First-principles data

[r2SCAN+rVV10] BiTl3Te2 (I4/mmm): net magnetization = 0.00 Bohr magnetons per atom